Simulation summary

Within DFT-PBEsol, In<sub>5</sub>Gd<sub>3</sub>O<sub>12</sub> (space group Ia-3d) is found to have a V/N of 13.9 A^3/atom.
Within DFT (r2SCAN), ZnW<sub>2</sub>C (space group R-3m) is found to have a V/N of 13.0 A^3/atom.